PtAg5 (space group P-62m) | rev-vdW-DF2 | density of states within about 0.2 eV of the Fermi energy 0.310 states/eV per atom
Sr3Ga intermetallic (space group P4/mmm) | DFT (LDA) | density of states within about 0.2 eV of the Fermi energy 0.880 states/eV per atom | arithmetic mean of the Voigt and Reuss shear moduli 12.57 GPa | E_VRH 32.16 GPa | c11 44.53 GPa | c12 13.25 GPa | c13 19.57 GPa
CuPt2NiAl4 intermetallic (space group Cmmm) | DFT (LDA) | density of states within about 0.2 eV of the Fermi energy 0.298 states/eV per atom
Sc4PdPt2Ga intermetallic (space group R-3m) | optB88-vdW | density of states within about 0.2 eV of the Fermi energy 0.612 states/eV per atom
zinc niobium fluoride (ZnNbF6) (space group Fm-3m) | vdW-DF-C09 (remark: doubtful: the average over energy may be far from the value at the Fermi level itself, and can even change the other way) | density of states within about 0.2 eV of the Fermi energy 1.818 states/eV per atom
Ta2Os intermetallic (space group P-3m1) | OFR2 | density of states within about 0.2 eV of the Fermi energy 0.616 states/eV per atom | average Fermi velocity 5.363 10⁵ m/s
ordered Hf3Zr0.5Ti0.5O (space group P4/mmm) | DFT (r2SCAN) | density of states within about 0.2 eV of the Fermi energy 0.692 states/eV per atom
hexagonal close-packed titanium, +1% biaxial strain parallel to (11-20), zero out-of-plane strain | DFT (r2SCAN) | density of states within about 0.2 eV of the Fermi energy 0.964 states/eV per atom | average Fermi velocity 2.911 10⁵ m/s | strain energy 1.768 meV per atom | average in-plane stress (σ_xx + σ_yy)/2 (tensile > 0) 2.593 GPa
V5W2Cr intermetallic (space group I4/mmm), at p = 6 GPa | DFT-PBEsol | density of states within about 0.2 eV of the Fermi energy 1.063 states/eV per atom
Fe4SnC2Se (space group P-6m2) | PBEsol+SOC | density of states within about 0.2 eV of the Fermi energy 0.795 states/eV per atom | maximum site-projected spin moment 1.919 μ_B | maximum absolute local orbital moment 0.041 μ_B
tantalum tungsten nitride (Ta2W3N5) (space group Amm2), (001) biaxial strain, ε = -1% | DFT-PBEsol | density of states within about 0.2 eV of the Fermi energy 0.358 states/eV per atom | strain energy 5.537 meV per atom | average in-plane stress (σ_xx + σ_yy)/2 (tensile > 0) -8.618 GPa
Mn4CuAl5 intermetallic (space group P4/mmm) | TASK | density of states within about 0.2 eV of the Fermi energy 0.447 states/eV per atom | spin polarization around the Fermi energy -33.62 % | maximum site-projected spin moment 3.304 μ_B
zirconium tantalum silicide (ZrTaSi) (space group I4/mmm) | DFT (LDA) | density of states within about 0.2 eV of the Fermi energy 0.495 states/eV per atom
Y3Co (space group Cmcm) | DFT (r2SCAN) | density of states within about 0.2 eV of the Fermi energy 1.280 states/eV per atom
tin monoselenide (space group Pm-3m) | DFT (r2SCAN) | density of states within about 0.2 eV of the Fermi energy 0.480 states/eV per atom | average Fermi velocity 6.550 10⁵ m/s
hcp aluminum (space group P63/mmc) | LAK | density of states within about 0.2 eV of the Fermi energy 0.380 states/eV per atom | average Fermi velocity 15.16 10⁵ m/s